Computed values

* HgP2(11-20) surface [Cm], 6.7 Å slab: r²SCAN+SOC work function 4.86 eV
* MoN2 [P-6m2], (11-20) surface, 8.7 Å film: vdW-DF3-opt1 (remark: doubtful: it includes the strain energy of another functional's geometry) surface energy 3.46 J/m²
* Ta2GaC MAX phase [P63/mmc], Sn substituting for Ga, 1 in 8: DFT-r2SCAN substitution energy 0.85 eV
* KIrS2(11-20) surface [P-3m1], 14.7 Å slab: HSE12+SOC ionization potential 4.00 eV
* SrLa4Pt4, thin (100)-oriented layer, about 10 Å thick, orientation given in the ordered crystal's axes, with scandium in place of the outermost lanthanum: HISS work function 3.18 eV
* Li2SrAg2P2 [R-3m], Si_P, 1 out of 8: r²SCAN+SOC density of states within about 0.4 eV of the Fermi level 0.124 states/eV per atom
* HfNi4 [I4/m]: DFT-PBEsol volume 12.2 Å³ per atom
* WPt6Zn [P4/mmm], neutral Pt vacancy (next to 8 Pt, 2 W and 2 Zn), 32-atom cell: DFT-HSE06 density of states within about 0.4 eV of the Fermi level 0.366 states/eV per atom
* La3AlO(100) surface [Cmcm], 3.8 Å slab: DFT-HSE06 theoretical band gap 0.00 eV
* Ti2Si(10-10) surface [P6_3/mmc], 15.2 Å slab: DFT-r2SCAN work function 4.20 eV
* Sr2CuO2Cl [R-3m], neutral V_O, 24 atoms/cell: DFT-r2SCAN mean outward shift of the defect site's first shell of neighbours -0.191 Å, largest shift of a host atom 0.191 Å
* Ce2YCd9 [Immm]: DFT-HSE06 net moment 0.18 μB per atom
* FeB4O7 [Cmcm], Mn_Fe, 1 out of 4: HSE12 (remark: doubtful) theoretical widest gap near the Fermi level 4.974 eV
* LiAlSe2 [I-42d], (110) surface, 6.2 Å film: LAK (remark: doubtful: it includes the strain energy of another functional's geometry) surface energy 0.59 J/m²
* protactinium dioxide(110) surface [Fm-3m], 3.8 Å slab: DFT-r2SCAN density of states within about 0.2 eV of the Fermi level 1.475 states/eV per atom
* NaCu4Se2S2 [P3m1]: PET-OMat-S (machine-learned potential) (remark: doubtful: the cell and its end members may not have kept one structure) energy of mixing from NaCu4S4 and NaCu4Se4 in the P-3m1 structure 13.03 meV/atom
* CoNiCu6Al4 [C2/m]: DFT-PBEsol net moment 0.16 μB per atom
* Ti3Ta2C4(001) surface [C2/m], 6.5 Å slab: DFT-HSE06 work function 3.74 eV
* NbRuNiAl [I-4m2], neutral Ru_Nb, 32-site supercell, all Δμ = 0 relative to the elemental phases: DFT-PBEsol defect formation energy 0.72 eV
* Mg4Ga2N [I41/amd], neutral N interstitial, 28-atom cell: DFT-r2SCAN largest shift of a host atom 0.298 Å
* BaHAt(100) surface [P4/nmm], 9.4 Å slab: DFT-HSE06 theoretical band gap 3.67 eV
* VMoSi [P-62m], (10-10) surface, 17.2 Å film: DFT-HSE06 work function 4.55 eV
* V3Mo3Sb2(10-10) surface [R32], 10.1 Å slab: DFT-r2SCAN mean distance to the nearest neighbour 2.492 Å, distance between the film's outermost nuclei 8.661 Å, shortest distance between two atoms 2.293 Å
* Sr4SbP2 [I-42d]: DFT-HSE06 density of states within about 0.4 eV of the Fermi level 0.662 states/eV per atom